Calculated properties

PBEsol (partly with r²SCAN force constants) + T-matrix and Boltzmann transport predicts that Sn replacing Ga ($\mathrm{Sn_{Ga}}$) in zincblende gallium monoarsenide (q = +1, defect density 1×10²⁰ cm⁻³, without phonon-carrier scattering) (remark: the same calculation in r2SCAN missed its lab check on dopants that give free carriers; the defect's scattering is probably a little low) has a reduction of the lattice thermal conductivity at 300 K of 18 % and an added thermal resistivity at 300 K of 6.1 m K/kW.